With r2SCAN+rVV10, we obtain for MgCp2 adsorbed on W(110), with half a layer of O in threefold hollows (2×1) (coverage 0.88 per nm², intact) (remark: partly dissociated, with a bond stretched by over 18%) a shortest bond from adsorbate C to surface W of 2.38 angstrom, a shortest bond from adsorbate Mg to surface O of 2.06 angstrom, a shortest bond from adsorbate H to surface W of 2.13 angstrom, a largest change in magnesium-carbon bond length on adsorption of 1.297 angstrom, a largest Δr(C–C) upon adsorption of -0.052 angstrom and a largest change in carbon-hydrogen bond length on adsorption of 0.030 angstrom.